Computed values

1. 2H-AlN, platinum dopant on an aluminum site, charge -2, spin 1/2, about C1 symmetry, nucleus: Al with 4 N at 1.80 to 1.91 Å, 3.0 Å from the atom with the most spin: PBEsol on HSE06 geometries ²⁷Al nuclear quadrupole coupling constant (NQCC) -6.59 MHz, spin density integrated over the atom's Voronoi cell 0.013 electrons